DFT results

According to PBEsol, the beta-NaFeO2-type MgSiN<sub>2</sub>(010) surface (12.9 Å slab) has an ionization potential of 5.53 eV.
According to HSE06@PBE, the monoclinic ZrO<sub>2</sub>(001) surface (10.6 Å slab) has an ionization potential of 8.37 eV.
At the r2SCAN+D3(BJ) level, the alpha-Li<sub>3</sub>N(10-10) surface (12.5 Å slab) shows an ionization potential of 2.84 eV.
At the r2SCAN level, a two-dimensional crystal of MgTiO<sub>3</sub> shows an ionization potential of 5.39 eV.
At the LDA level, a two-dimensional crystal of hexagonal ordered AlSe<sub>0.5</sub>S<sub>0.5</sub> [P6<sub>3</sub>mc, No. 186] (layer count 1) shows an ionization potential of 6.06 eV.
According to PBE+D3(BJ), a two-dimensional crystal of trigonal Ta<sub>2</sub>ZnS<sub>4</sub> [P-3m1, No. 164] (layer count 1) has an ionization potential of 5.40 eV.
According to HSEsol, a two-dimensional crystal of monoclinic HfTiAs<sub>2</sub>Br<sub>2</sub> [Pm, No. 6] (2 monolayers) (remark: doubtful) has an ionization potential of 4.65 eV.
As measured, SnO2 (P42/mnm) has an ionisation energy of 7.9 eV. According to PBEsol, the alpha-PbO2-type SnO<sub>2</sub>(100) surface [Pbcn, No. 60] (7.1 Å slab) has an ionization potential of 7.99 eV.
According to HSE06, a thin (11-20)-oriented layer of MgSe (ca. 8 Å thick, outermost selenium exchanged for sulfur) has an ionization potential of 6.98 eV.
At the RPBE level, the (11-20) surface of CdZnS2 [P3m1] (5.9 Å film) shows an ionization potential of 6.04 eV.
According to PBE+D3, the (11-20) surface of delafossite CuInO2 [R-3m] (8.4 Å film) has an ionization potential of 4.56 eV.
According to optB88-vdW, a two-dimensional crystal of monoclinic In<sub>4</sub>Ga<sub>2</sub>TeSe<sub>5</sub> [Cm, No. 8] (layer count 1) (remark: doubtful) has an ionization potential of 5.89 eV.
According to PBE, a neutral Te monovacancy (V<sub>Te</sub>) (3-fold site) in a sheet of GeSb<sub>2</sub>Se<sub>2</sub>Te<sub>2</sub> (calculated in a cell of 28 atoms) (remark: doubtful) has an ionization potential of 4.65 eV.
According to BLYP, the anti-CdCl2-type Cs<sub>2</sub>O(11-20) surface (14.4 Å slab) has an ionization potential of 1.07 eV.
According to PBE+D3, a sheet of GaS has an ionization potential of 6.29 eV.
At the LDA level, a thin (110)-oriented layer of InSb (ca. 11 Å thick, outermost antimony exchanged for arsenic) shows an ionization potential of 4.82 eV.
As measured, SnS2 (P-3m1) has an ionisation energy of 6.54 eV. According to rVV10, the tetragonal SnS<sub>2</sub>(110) surface [I-42d, No. 122] (10.9 Å slab) has an ionization potential of 6.64 eV.
At the PBEsol level, the monoclinic SnGeSeTe(010) surface [Cm, No. 8] (6.3 Å slab) shows an ionization potential of 4.64 eV.
According to PBEsol, the wolframite-type ZnWO<sub>4</sub>(010) surface (5.8 Å slab) has an ionization potential of 7.40 eV.
At the r2SCAN level, the BC8 Ge(110) surface (film thickness: 7.4 Å, termination: H) shows an ionization potential of 4.59 eV.
According to HSE06@PBE, the hexagonal ZrSiC<sub>2</sub>(11-20) surface [P6<sub>3</sub>mc, No. 186] (6.7 Å slab) has an ionization potential of 3.95 eV.
At the LDA level, the (100) surface of Ag2Se [P212121] (9.0 Å film) shows an ionization potential of 5.53 eV.
According to WC, the orthorhombic MnVO<sub>4</sub>(100) surface [Pmn2<sub>1</sub>, No. 31] (4.3 Å slab) has an ionization potential of 5.94 eV.
At the SCAN level, the w-BN(11-20) surface (7.7 Å slab) shows an ionization potential of 6.91 eV.